Mg2CdSeS2 in P3m1
functional: r2SCAN+rVV10
net magnetization: 0.00 μ_B/atom

Sc3MgRu2 in P4/mmm
functional: PBEsol
net magnetization: 0.00 μ_B/atom

CaHgO2 in #166
functional: Boltzmann equation in r2SCAN
coherence fraction κC/(κP + κC) at 300 K from r2SCAN BTE calculations: 0.99 %
ratio of maximum to minimum directional lattice thermal conductivity at 300 K from the Boltzmann transport equation with the r2SCAN functional: 1.49
lattice thermal conductivity along the least conductive direction at 300 K (r2SCAN): 14.49 W m-1 K-1
average relative linewidth ⟨Γ/ω⟩ at 300 K from the r2SCAN phonon Boltzmann equation: 2.16 %
orientation-averaged phonon thermal conductivity at 300 K from r²SCAN Boltzmann transport calculations: 16.84 W m-1 K-1

2H-copper aluminum dioxide in #194
functional: r2SCAN+U+rVV10
shear modulus of elasticity: 84 GPa
Young's modulus E: 219 GPa